According to HSE06, LiZn$_8$GaSe$_2$S$_8$ (P2$_1$) has a theoretical band-gap energy of 3.0 eV. At the r2SCAN level, the (210) surface of SrRh (Pm-3m) (remark: perhaps lowered by a distortion) shows a surface energy of 0.5 J/m².